{"formula": "InAlPAs", "sg": "P3m1", "case": "at 3 GPa", "xc": "HSE06 hybrid DFT", "theoretical direct band gap [eV]": 2.271}
{"formula": "MoRuV₆", "sg": "P4/mmm", "xc": "PET-OMAD-S (machine-learned potential)", "bulk elastic modulus [GPa]": 206}
{"formula": "F₆SrZn₂", "sg": "P-31m", "case": "+2% uniaxial strain along [1-100]", "xc": "r2SCAN meta-GGA", "lowest optical phonon frequency at Γ (imaginary shown as negative) [cm⁻¹]": 90.22, "⟨ε∞⟩": 2.183, "mean long-wavelength refractive index": 1.477}
{"formula": "O₈Si₃Ti", "sg": "P2/m", "xc": "DFT (PBEsol)", "remark": "without LO-TO splitting", "highest Γ-point phonon frequency [cm⁻¹]": 926}
{"formula": "CSi₇", "sg": "Pmm2", "case": "-2.4% uniaxial strain along [100], other dimensions held", "xc": "HSE06 hybrid DFT", "strain energy Es [meV/atom]": 5.175, "uniaxial stress σ (positive in tension) [GPa]": -4.163}
{"formula": "AlCoLiV", "sg": "F-43m", "case": "+1.2% biaxial strain in the (001) plane", "xc": "PET-OMat-S (machine-learned potential)", "remark": "without LO-TO splitting", "highest Γ-point phonon frequency [cm⁻¹]": 502}
{"formula": "AgIr2Sn2", "sg": "P-3m1", "xc": "MACE-MPA-0 (machine-learned potential)", "lowest optical phonon frequency at Γ (imaginary shown as negative) [cm⁻¹]": 68.92}
{"formula": "Pb₅S₅Se₂Sn₂", "sg": "R3m", "xc": "SCAN+rVV10", "remark": "doubtful: it includes the strain energy of another functional's geometry", "formation enthalpy [eV/atom]": -0.55}